Calculated properties

| Formula | System | Method | Remark | Upper-bound log10 k(p→∞) at 200 °C, with k in s⁻¹ | Upper-bound log10 k(p→∞) at 300 °C, with k in s⁻¹ | Upper-bound log10 k(p→∞) at 400 °C, with k in s⁻¹ |
|---|---|---|---|---|---|---|
| the gas-phase reaction InMe2F → InMeF + Me | - | a collision-limit estimate on ωB97M-V//PBE0-D3(BJ) | not checked against measurements | -11.2 | -6.1 | -2.5 |
| gas-phase reaction NiCl2(cod) → NiCl2 + cod | cod: 1,5-cyclooctadiene | a collision-limit estimate on PBE0-D3(BJ) | not checked against measurements; a ground state's spin is unsure | 5.3 | 7.6 | 9.1 |
| the gas-phase reaction ZnH(NH2) → Zn(NH2) + H | - | a collision-limit estimate on PBE0-D3(BJ) | not checked against measurements | -19.5 | -13.3 | -8.8 |
| gas-phase reaction ZnH(NEt2) → ZnH + NEt2 | - | a collision-limit estimate on PBE0-D3(BJ) | not checked against measurements | -12.9 | -7.5 | -3.7 |
| the gas-phase reaction SiBr(NMe2)3 → Si(NMe2)3 + Br | - | a collision-limit estimate on PBE0-D3(BJ) | not checked against measurements | -28.8 | -20.9 | -15.3 |
| gas-phase reaction [Hf(OH)4]2 → 2 Hf(OH)4 | - | a collision-limit estimate on ωB97M(2)//PBE0-D3(BJ) | not checked against measurements | 4.3 | 7.3 | 9.4 |
| gas-phase reaction RhCp(CO)(SMe2) → RhCp(CO) + Me2S | - | a collision-limit estimate on ωB97M-V//PBE0-D3(BJ) | not checked against measurements; a ground state's spin is unsure | 1.2 | 4.3 | 6.5 |
| the gas-phase reaction YCp3(NHMe2) → YCp3 + HNMe2 | - | a collision-limit estimate on r2SCAN-D4//PBE0-D3(BJ) | not checked against measurements | 10.4 | 11.8 | 12.7 |